DFT results

Task: estimate the EAM (force field) result for Zr2PdNi3Al2 (space group P3m1, no. 156).
Answer: B_0 115 GPa